Computed values

PET-OMat-S (machine-learned potential) run on cubic NbCo₇ [No. 225] finished: longitudinal wave speed c_L in a polycrystal = 5.595 km/s, v_t (polycrystal) = 3.040 km/s, Debye characteristic temperature from elastic data = 445.7 K
SevenNet-l3i5 (machine-learned potential) run on cubic IrPd₇ [No. 225] finished: longitudinal wave speed c_L in a polycrystal = 4.595 km/s, v_t (polycrystal) = 2.179 km/s, Debye characteristic temperature from elastic data = 294.1 K